First-principles data

Q: What does transition-state theory with Eckart tunneling on r2SCAN-D4//ωB97X-D3(BJ) give for the gas-phase reaction SiCl3(CH2CH2CH3) + SiH(OSiH3)3 → SiHCl2(CH2CH2CH3) + SiCl(OSiH3)3 (second reactant: a molecular model of a hydride; surface modeled: silica) (remark: not checked against measurements)?
A: The decadic logarithm of the reaction rate constant in cm³ per molecule per second at 100 °C in the high-pressure limit is -39.6, the decadic logarithm of the reaction rate constant in cm³ per molecule per second at 200 °C in the high-pressure limit is -34.7, the decadic logarithm of the reaction rate constant in cm³ per molecule per second at 300 °C in the high-pressure limit is -31.5 and the decadic logarithm of the reaction rate constant in cm³ per molecule per second at 400 °C in the high-pressure limit is -29.2.

Q: What does transition-state theory with Eckart tunneling on ωB97M-V//ωB97X-D3(BJ) give for the reaction of GaF3 with HCl to form GaClF2 and HF in the gas phase (remark: this method missed its lab check on rates; overstated, as the saddle lies below the reactants)?
A: The decadic logarithm of the reaction rate constant in cm³ per molecule per second at 100 °C in the high-pressure limit is -9.5, the decadic logarithm of the reaction rate constant in cm³ per molecule per second at 200 °C in the high-pressure limit is -9.7, the decadic logarithm of the reaction rate constant in cm³ per molecule per second at 300 °C in the high-pressure limit is -10.1 and the decadic logarithm of the reaction rate constant in cm³ per molecule per second at 400 °C in the high-pressure limit is -10.4.

Q: What does transition-state theory with Eckart tunneling on r2SCAN-D4//ωB97X-D3(BJ) give for the gas-phase reaction Si(CH3)3(OCH3) + Si(O)(OSiH3)3 → Si(CH2)(CH3)2(OCH3) + Si(OH)(OSiH3)3 (second reactant: a molecular model of a non-bridging oxygen, which is an Si-O radical; surface modeled: silica) (remark: not checked against measurements; overstated, as the saddle lies below the reactants)?
A: The decadic logarithm of the reaction rate constant in cm³ per molecule per second at 100 °C in the high-pressure limit is -12.5, the decadic logarithm of the reaction rate constant in cm³ per molecule per second at 200 °C in the high-pressure limit is -13.6, the decadic logarithm of the reaction rate constant in cm³ per molecule per second at 300 °C in the high-pressure limit is -14.2 and the decadic logarithm of the reaction rate constant in cm³ per molecule per second at 400 °C in the high-pressure limit is -14.7.

Q: What does transition-state theory with Eckart tunneling on PBE0-D3(BJ)//ωB97X-D3(BJ) give for the gas-phase insertion GeH4 + GeH2 → GeH3GeH3 (remark: the same calculation in ωB97M-V missed its lab check on rates; part of the path wasn't followed, so the barrier may be higher; overstated, as the saddle lies below the reactants; may be far slower at low pressure)?
A: The decadic logarithm of the reaction rate constant in cm³ per molecule per second at 100 °C in the high-pressure limit is -9.4, the decadic logarithm of the reaction rate constant in cm³ per molecule per second at 200 °C in the high-pressure limit is -9.4, the decadic logarithm of the reaction rate constant in cm³ per molecule per second at 300 °C in the high-pressure limit is -9.4 and the decadic logarithm of the reaction rate constant in cm³ per molecule per second at 400 °C in the high-pressure limit is -9.6.